Simulation summary

When KNiGe in P4/nmm is calculated with r²SCAN+rVV10, the mean surface energy of the equilibrium shape is 0.32 J/m², the share of the equilibrium shape on its main form of face is 68 %, the flatness of the equilibrium shape is 4.43, the elongation of the equilibrium shape is 1, the sphericity of the equilibrium shape is 0.66 and the formation energy of a 5 nm particle is -0.082 eV per atom. When BaZnO2 in P3121, no. 152 is calculated with r²SCAN, the mean surface energy of the equilibrium shape is 0.91 J/m², the share of the equilibrium shape on its main form of face is 22 %, the flatness of the equilibrium shape is 1.16, the elongation of the equilibrium shape is 1, the sphericity of the equilibrium shape is 0.97 and the formation energy of a 5 nm particle is -2.144 eV per atom. In the lab, Al (fcc, Fm-3m) shows a mean surface energy of 1.169 J/m² (polycrystal, ultrasonic measurement). When Al in I-43m, no. 217 is calculated with r²SCAN, the mean surface energy of the equilibrium shape is 0.92 J/m², the flatness of the equilibrium shape is 1, the elongation of the equilibrium shape is 1, the sphericity of the equilibrium shape is 0.98 and the formation energy of a 5 nm particle is 0.189 eV per atom. When ZnIn2SnSb4 in I-42m, no. 121 is calculated with r²SCAN+rVV10, the mean surface energy of the equilibrium shape is 0.62 J/m², the share of the equilibrium shape on its main form of face is 46 %, the flatness of the equilibrium shape is 1, the elongation of the equilibrium shape is 1.09, the sphericity of the equilibrium shape is 0.95 and the formation energy of a 5 nm particle is 0.023 eV per atom. We ran r²SCAN on Zr5TlC4Sb in R3m, no. 160 and found that its mean surface energy of the equilibrium shape is 0.66 J/m², its share of the equilibrium shape on its main form of face is 68 %, its flatness of the equilibrium shape is 4.56, its elongation of the equilibrium shape is 1, its sphericity of the equilibrium shape is 0.61 and its formation energy of a 5 nm particle is -0.696 eV per atom. We ran r²SCAN+rVV10 on Sr2MgSb2 in P42/mcm, no. 132 and found that its mean surface energy of the equilibrium shape is 0.52 J/m², its share of the equilibrium shape on its main form of face is 65 %, its flatness of the equilibrium shape is 1, its elongation of the equilibrium shape is 1.41, its sphericity of the equilibrium shape is 0.87 and its formation energy of a 5 nm particle is -0.904 eV per atom. When RbBO2 in R-3c, no. 167 is calculated with r²SCAN, the mean surface energy of the equilibrium shape is 0.32 J/m², the share of the equilibrium shape on its main form of face is 45 %, the flatness of the equilibrium shape is 1.87, the elongation of the equilibrium shape is 1, the sphericity of the equilibrium shape is 0.86 and the formation energy of a 5 nm particle is -2.395 eV per atom. We ran r²SCAN on Li6Sr2PbO6 in R-3 and found that its mean surface energy of the equilibrium shape is 0.46 J/m², its share of the equilibrium shape on its main form of face is 96 %, its flatness of the equilibrium shape is 1, its elongation of the equilibrium shape is 1.3, its sphericity of the equilibrium shape is 0.81 and its formation energy of a 5 nm particle is -2.008 eV per atom. When Li7Nb9O18 in P-62m, no. 189 is calculated with r²SCAN, the mean surface energy of the equilibrium shape is 0.67 J/m², the share of the equilibrium shape on its main form of face is 71 %, the flatness of the equilibrium shape is 5.04, the elongation of the equilibrium shape is 1, the sphericity of the equilibrium shape is 0.62 and the formation energy of a 5 nm particle is -2.505 eV per atom. When SbP4 in P2/m, no. 10 is calculated with r²SCAN+rVV10, the mean surface energy of the equilibrium shape is 0.39 J/m², the share of the equilibrium shape on its main form of face is 23 %, the flatness of the equilibrium shape is 1.87, the elongation of the equilibrium shape is 1.53, the sphericity of the equilibrium shape is 0.81 and the formation energy of a 5 nm particle is 0.138 eV per atom. When W15Sn2Bi3 in P4/mmm, no. 123 is calculated with r²SCAN+rVV10, the mean surface energy of the equilibrium shape is 0.81 J/m², the share of the equilibrium shape on its main form of face is 79 %, the flatness of the equilibrium shape is 7.16, the elongation of the equilibrium shape is 1, the sphericity of the equilibrium shape is 0.52 and the formation energy of a 5 nm particle is 0.303 eV per atom. When DyCu4Al8 in I4/mmm (face: (0 0 1)) is calculated with r²SCAN, the mean surface energy of the equilibrium shape is 1.22 J/m², the share of the equilibrium shape on its main form of face is 35 %, the flatness of the equilibrium shape is 1, the elongation of the equilibrium shape is 1.05, the sphericity of the equilibrium shape is 0.95 and the formation energy of a 5 nm particle is -0.201 eV per atom. When CsTa14W20Sb4 in P4/mmm, no. 123 is calculated with r²SCAN, the mean surface energy of the equilibrium shape is 0.62 J/m², the share of the equilibrium shape on its main form of face is 82 %, the flatness of the equilibrium shape is 8.82, the elongation of the equilibrium shape is 1 and the sphericity of the equilibrium shape is 0.47. When NaZn3GaS5 in P212121, no. 19 is calculated with r²SCAN+rVV10, the mean surface energy of the equilibrium shape is 0.64 J/m², the share of the equilibrium shape on its main form of face is 29 %, the flatness of the equilibrium shape is 1.14, the elongation of the equilibrium shape is 1.01, the sphericity of the equilibrium shape is 0.94 and the formation energy of a 5 nm particle is -0.894 eV per atom. When CsZr12Ge12Sb8Te4 in Fmmm, no. 69 is calculated with r²SCAN+rVV10, the mean surface energy of the equilibrium shape is 0.46 J/m², the share of the equilibrium shape on its main form of face is 73 %, the flatness of the equilibrium shape is 5.39, the elongation of the equilibrium shape is 1.01, the sphericity of the equilibrium shape is 0.60 and the formation energy of a 5 nm particle is -0.612 eV per atom. We ran GGA-PBEsol on rock-salt KF and found that its mean surface energy of the equilibrium shape is 0.19 J/m², its flatness of the equilibrium shape is 1, its elongation of the equilibrium shape is 1 and its formation energy of a 5 nm particle is -2.682 eV per atom.